At the r²SCAN level, Sr2Zn3Ga4Ge (P-4m2, #115) shows a number of 4s electrons per germanium atom in filled states of 1.4, a band center ε_4s − EF of occupied Ge states of -8.64 eV, a number of 4p electrons per germanium atom in filled states of 3.0 and a band center ε_4p − EF of occupied Ge states of -3.63 eV. According to r²SCAN, Ba2RuIr3O12 (Cm, #8) has a volume of 14.1 Å3/atom. At the r2SCAN+U+rVV10 level, InCrF6 (C2/m, #12) shows a saturation magnetization of 0.35 T. At the r²SCAN level, CaZnOSe (P6_3mc, #186) shows a B/G of 2.06, a longitudinal sound velocity vL of 5.05 km s⁻¹, a transverse speed of sound of 2.74 km s⁻¹, an average elastic wave velocity vm of 3.06 km s⁻¹, a Debye temperature of 343 K and a minimum lattice thermal conductivity κ_min of 0.83 W m-1 K-1.